Calculated properties

r2SCAN meta-GGA predicts that C at the Σ3 (111)[1-10] symmetric tilt grain boundary in bcc Mo (1.45 solute atoms per nm²) (remark: this method missed its lab check) has a solute segregation energy from its most stable site in bulk Mo to the most favourable segregation site (negative for exothermic segregation) of -2.44 eV.